DFT results

With r2SCAN, we obtain for a Sr3Hf gate on a-ZrO2 (remark: a learned potential made the glass; this method failed a lab check: effective work function on HfO₂) an effective workfunction Φ_eff of 3.551 eV.

Calculations on an InAs/InGaSb (In fraction 0.125) heterostructure, pseudomorphic on GaSb(001) with HSE06 + SOC yield an electron barrier from InAs into In0.125Ga0.875Sb of 0.807 eV, a hole barrier from InAs into In0.125Ga0.875Sb of -0.616 eV, a calculated band gap of InAs of 0.263 eV and a calculated band gap of In0.125Ga0.875Sb of 0.453 eV.

With r2SCAN+rVV10, we obtain for a film of cubic ScPtSb(110) on orthorhombic In4Te3(010) an ideal work of separation (W_sep) of 0.76 J m⁻², a shortest nearest-neighbor distance across the interface of 2.69 angstrom and a potential step due to the interface dipole of 0.17 eV.

Calculations on Pnma GdScO3(001) on Pnma SrZrO3(001) with r2SCAN+rVV10 yield an ideal work of separation (W_sep) of 3.20 J m⁻², a shortest nearest-neighbor distance across the interface of 2.08 angstrom and a potential step due to the interface dipole of 0.06 eV.

With r2SCAN+rVV10, we obtain for a film of tetragonal Ga2AsP(100) [zincblende (110)] on tetragonal AlInP2(112) [zincblende (110)], lattice match 3 an ideal work of adhesion of 2.00 J m⁻², a distance between the closest film and substrate atoms of 2.36 angstrom and an interface dipole barrier of 0.12 eV.

With r2SCAN, we obtain for Be/H-terminated diamond(001) a γ_int of 1.96 J m⁻².

Calculations on orthorhombic YFeO3(110) covered by hexagonal Tc(0001) with r2SCAN+rVV10 with HSE06 band edges (remark: this method failed a lab check: a barrier's change between two metals on one substrate) yield an electron injection barrier of 1.02 eV and a hole injection barrier of 2.61 eV.

Calculations on Si(111)/Ti5Si3(0001) heterointerface with Sn atoms occupying Si sites (sheet concentration of 0.65×10¹⁴ atoms/cm²) with r2SCAN (remark: another sort of site lies lower; the contact is strongly strained; an idealized interface; this method failed its lab check) yield an E_seg (from bulk Si) of -0.58 eV and a ΔE_seg (Ti5Si3 bulk → interface) of -0.96 eV.

With r2SCAN+rVV10 with HSE06 band edges, we obtain for the 1L SnO/Ti(0001) interface (remark: the sheet didn't stay whole; this method failed a lab check: a barrier's change between two contacts, against spectra) an electron injection barrier of 1.607 eV and a hole injection barrier of 2.381 eV.

With r2SCAN+rVV10, we obtain for Fd-3m ScNi2(110) on Fd-3m Si(110) (remark: this method failed a lab check: work of separation) an ideal work of separation (W_sep) of 4.13 J m⁻².

Calculations on an In0.5625Ga0.4375As0.875Sb0.125/In0.375Al0.625As0.5625Sb0.4375 heterostructure, pseudomorphic on InP(001) with HSE06 + SOC yield an electron barrier from In0.5625Ga0.4375As0.875Sb0.125 into In0.375Al0.625As0.5625Sb0.4375 of 0.897 eV, a hole barrier from In0.5625Ga0.4375As0.875Sb0.125 into In0.375Al0.625As0.5625Sb0.4375 of -0.037 eV, a calculated band gap of In0.5625Ga0.4375As0.875Sb0.125 of 0.411 eV and a calculated band gap of In0.375Al0.625As0.5625Sb0.4375 of 1.271 eV.

With r2SCAN with HSE06 band edges, we obtain for Er3Si5/Si(001), with segregated Bi (remark: this method failed its lab check; 4f levels left out) an electron injection barrier of 0.40 eV and a hole injection barrier of 0.72 eV.